DFT results

1. m-Hf0.5Zr0.5O2 (110) slab in vacuum (P21/c, 8 cation layers), layered Hf/Zr ordering, 5 adsorbed H2O per face, 38 Å² surface cell: LDA on r2SCAN+rVV10 geometries (remark: the same calculation in r2SCAN+rVV10 missed its lab check) surface energy (mean of both faces, relative to the crystal and free H2O at 0 K) -1.5 J m⁻², reaction energy per H2O taken up by the bare film (negative if exothermic) -1.493 eV
2. m-ZrO2 (-101) slab in vacuum (P21/c, 8 cation layers), pristine surface: r2SCAN+rVV10 (remark: not checked against measurements) surface energy (mean of both faces) 1.7 J m⁻², E − E(bulk monoclinic P21/c) 456.6 meV per cation, magnitude of the vacuum potential step across the slab 0.00 eV
3. a free-standing (011) film of 5 cation layers cut from monoclinic (P21/c) HfO2, bare: r2SCAN+rVV10 (remark: not checked against measurements) surface energy (mean of both faces) 2.2 J m⁻², E − E(bulk monoclinic P21/c) 1001.2 meV per cation, magnitude of the vacuum potential step across the slab 0.58 eV